1. N at the Σ5 (310)[001] symmetric tilt boundary in body-centred cubic Mo, interstitial site, solute coverage 1.27 atoms/nm²: r2SCAN meta-GGA minimum N–Mo separation 2.11 angstrom, Bader charge on the nitrogen solute -1.49 e, grain boundary expansion relative to the clean boundary, measured along the boundary normal 0.03 angstrom